DFT results

Crystal & System & Theory & Remark & Result \\
\hline
W_Ga with added H near the a-HfO$_2$/a-InGa$_3$Zn$_2$O$_8$ interface & d$_{int}$ = 1.5 Å (in a-InGa$_3$Zn$_2$O$_8$, from interface #1) & HSE06 & one site in one model; one charge is only metastable; the glass itself may hold the carrier; includes a wider rearrangement of the stack; this method missed its lab check & trap energy E$_T$ − E$_V$ for the +4/+3 transition, with respect to the a-InGa$_3$Zn$_2$O$_8$ valence band 3.33 eV; trap energy E$_T$ − E$_V$ for the +3/+1 transition, with respect to the a-InGa$_3$Zn$_2$O$_8$ valence band 3.68 eV; trap energy E$_T$ − E$_V$ for the +2/+1 transition, with respect to the a-InGa$_3$Zn$_2$O$_8$ valence band 3.39 eV \\
near-interfacial O_i defect in an a-Al$_2$O$_3$/a-InGa$_3$Zn$_2$O$_8$ stack & 0.9 Å into the amorphous InGa3Zn2O8 from interface 2, bonded to 1 Al + 1 In + 1 O at charge +2, bonded to 1 Ga + 1 In + 1 Zn at charge -2 & r2SCAN & one site in one model; the glass itself may hold the carrier; includes a wider rearrangement of the stack; the defect moves or rebonds away from this site; not converged with the cell's size; its depth differs with its charge; the same calculation in HSE06 missed its lab check & trap energy E$_T$ − E$_V$ for the 0/-2 transition, with respect to the a-InGa$_3$Zn$_2$O$_8$ valence band 0.58 eV \\